Calculated properties

Q: What does RPBE give for Cl replacing Al at the Σ11(113)[1-10] symmetric tilt GB of L1_2-Al3Sc (one solute atom per 1.11 nm²) (remark: not checked against measurements)?
A: The solute segregation energy to the energetically preferred site from a substitutional site in bulk Al3Sc (negative if bound) is -1.28 eV.

Task: estimate the r2SCAN result for Cl substituting for Sc at the coincidence interface of Al3Sc(111) with N-terminated TiN(111) (substituting on the most open Sc site, one solute atom per 0.87 nm², matched at 1:4 surface cells, rotated by 0°, TiN strained by -3.4% and -3.4%) (remark: not checked against measurements; an idealized interface, with no sites tried inside the TiN).
Answer: energy of the segregated solute minus that of the solute on a substitutional site in bulk Al3Sc -1.25 eV

Task: estimate the r2SCAN result for S substituting for Al at the coincidence interface of Al3Sc(111) with Si-terminated 3C-SiC(111) (substituting on the most compressed Al site, one solute atom per 1.16 nm², matched at 4:13 surface cells, rotated by 13.9°, SiC strained by 4.1% and 4.1%) (remark: not checked against measurements; an idealized interface, with no sites tried inside the SiC).
Answer: energy of the segregated solute minus that of the solute on a substitutional site in bulk Al3Sc -0.79 eV

Task: estimate the PBEsol result for aluminum substituted for scandium at the coincidence-site-lattice (CSL) interface of Al3Sc(111) and Ru(0001) (one antisite atom per 0.87 nm², matched at 3:13 surface cells, rotated by 16.1°, Ru strained by 2.7% and 2.7%) (remark: not checked against measurements; an idealized interface, with no sites tried inside the Ru).
Answer: solute segregation energy to the energetically preferred site from a substitutional site in bulk Al3Sc (negative if bound) -1.34 eV